Relaxed structures from a DFT study of Hf on La's site next to interstitial O in La2O3 (P-3m1)

They can include metastable forms, forms that only their symmetry keeps from distorting, and reference structures, such as a clean host or a free molecule. Many lattices were held, and may come from another functional. Learned potentials proposed many of the starting structures, and made any amorphous part.

A supercell with the defect (1 Hf, 47 La and 73 O atoms, charge +2, net moment 1 μB), relaxed in HSE06:
121
Lattice="0 13.6321 0 11.8057 -6.816 0 0 -6.816 -12.254" pbc="T T T"
O 3.971 -6.84 -12.197
O 7.886 -6.79 -12.186
O 5.962 -3.385 -12.22
O 11.774 -0.007 -12.225
La 11.768 -11.359 -10.752
La 9.892 -1.111 -10.767
La 5.859 -7.912 -10.711
La 9.73 -7.922 -10.741
La 11.787 -4.557 -10.697
La 3.932 -4.544 -10.734
La 7.855 -4.543 -10.721
La 1.939 -1.17 -10.698
La 5.942 -1.181 -10.714
La 3.954 2.22 -10.678
La 7.847 2.266 -10.726
La 1.965 5.677 -10.743
O 7.794 -9.092 -10.065
O 11.726 -9.055 -10.12
O 1.948 -5.682 -10.138
O 5.904 -5.66 -10.058
O 3.937 -2.261 -10.103
O 7.932 -2.262 -10.081
O 1.96 1.104 -10.067
O 9.807 1.146 -10.099
O 0.013 4.526 -10.082
O 3.93 4.492 -10.082
O 9.811 -5.655 -10.032
O 5.913 1.076 -10.027
O 11.775 -11.366 -8.359
O 5.834 -7.926 -8.258
O 9.725 -7.913 -8.279
O 3.901 -4.561 -8.324
O 11.803 -4.56 -8.26
O 1.937 -1.166 -8.276
O 9.883 -1.108 -8.322
O 3.935 2.204 -8.252
O 7.854 2.283 -8.267
O 1.974 5.648 -8.325
O 7.822 -4.495 -8.219
O 5.922 -1.217 -8.219
La 11.685 -9.056 -7.72
La 7.985 -2.214 -7.661
La 9.836 1.158 -7.655
La 3.907 4.447 -7.667
La 1.941 7.902 -7.677
La 5.874 -5.652 -7.62
La 9.806 -5.643 -7.613
La 3.924 -2.302 -7.637
La 1.936 1.087 -7.618
La 5.929 1.087 -7.607
La 0.012 4.531 -7.644
La 7.784 4.55 -7.633
O 1.576 -3.58 -6.475
O 9.84 -3.372 -6.154
O 3.954 6.673 -6.231
O 7.767 -6.772 -6.055
O 0.007 0.02 -6.089
O 7.89 -0.008 -6.141
O 5.894 3.424 -6.107
O 9.915 3.383 -6.095
O 1.984 3.471 -6.103
O 0.001 6.815 -6.098
O 3.921 -0.029 -6.019
O 5.531 -3.633 -5.848
O 2.644 -3.143 -5.616
O 2.569 7.984 -4.718
La 0.003 9.07 -4.675
La 9.877 -7.96 -4.601
La 7.82 -4.582 -4.602
La 11.781 -4.531 -4.58
La 5.893 -1.117 -4.557
La 9.833 -1.133 -4.61
La 3.956 2.283 -4.577
La 7.892 2.277 -4.595
La 1.969 5.627 -4.639
La 5.924 5.671 -4.577
La 1.993 -1.045 -4.513
Hf 4.12 -4.347 -4.392
O 9.816 -5.675 -3.964
O 7.846 -2.297 -3.997
O 9.868 1.153 -3.971
O 7.887 4.549 -3.959
O 5.705 8.022 -3.966
O 0.043 11.344 -3.967
O 11.797 -2.267 -3.939
O 5.921 1.141 -3.933
O 1.963 1.21 -3.893
O 3.937 4.548 -3.935
O 4.043 -2.36 -3.801
O 0.154 9.004 -2.315
O 3.859 9.088 -2.332
O 7.819 -4.579 -2.222
O 9.817 -1.127 -2.175
O 7.903 2.275 -2.171
O 5.916 5.683 -2.184
O 9.873 5.667 -2.183
O 1.956 5.79 -2.248
O 11.776 -4.523 -2.133
O 1.993 -1.099 -2.122
O 5.928 -1.116 -2.123
O 3.952 2.293 -2.119
La 9.809 -5.686 -1.523
La 7.882 -2.303 -1.532
La 1.955 1.184 -1.478
La 5.935 1.153 -1.495
La 9.898 1.159 -1.54
La 7.889 4.549 -1.519
La 0 4.582 -1.522
La 3.917 4.576 -1.525
La 5.863 7.947 -1.492
La 0.027 11.313 -1.545
La 3.959 -2.273 -1.43
La 1.996 7.961 -1.333
O 9.958 3.356 -0.078
O 9.726 -3.399 -0.017
O 1.949 3.495 -0.037
O 7.852 6.815 -0.028
O 0.02 6.888 -0.035
O 3.929 6.885 -0.049
O 5.823 10.115 -0.048
O 1.987 10.156 -0.036
